Computed values

formula & space group & case & theory & wire-grid extinction ratio at 248 nm [dB] & wire-grid transmittance at 248 nm [%] \\
\hline
Bi$_{2}$Ru$_{2}$O$_{7}$ & Fd$\bar{3}$m & gap: HSE06, wavelength: 248, period: 100, width: 30, height: 150 & Meep, on r2SCAN & 40.1 & 42 \\
Ti$_{3}$V$_{2}$O$_{11}$ & C2 & - & Meep, on r2SCAN+U with the gap of HSE06 & 40.4 & 40 \\
NaY$_{3}$Se$_{4}$ & I4/mmm & - & Meep, on r2SCAN & 40.3 & 42 \\
La$_{2}$RuN$_{3}$ & C2/c & - & Meep, on r2SCAN+rVV10 & 29.9 & 45 \\
Mn$_{5}$Ti$_{3}$Ge$_{2}$O$_{20}$ & P2/m & gap: HSE06, wavelength: 248, period: 100, width: 30, height: 150 & Meep, on r2SCAN+U with the gap of HSE06 & 52.5 & 40 \\
Cu2AlTe2I & I-4m2 & - & Meep, on r2SCAN with the gap of HSE06 & 46.3 & 39 \\
PbBi4Ta2O11Te & P2/c & - & Meep, on r2SCAN with the gap of HSE06 & 53.7 & 40 \\
Ag$_{2}$CdGeTe$_{4}$ & I$\bar{4}$ & - & Meep, on r2SCAN with the gap of HSE06 & 40.6 & 43 \\
Li16Hf8WMo7O48 & P1 & - & Meep, on r2SCAN+U with the gap of HSE06 & 44.4 & 42 \\
Ca$_{2}$MgMoO$_{6}$ & P2$_{1}$/c & - & Meep, on r2SCAN+U with the gap of HSE06 & 30.9 & 44 \\
ScTaNbO$_{2}$N$_{3}$ & Cmc2$_{1}$ & - & Meep, on r2SCAN with the gap of HSE06 & 41.1 & 42 \\
Li$_{2}$ZrMoO$_{6}$ & R3 & - & Meep, on r2SCAN+U with the gap of HSE06 & 45.4 & 38 \\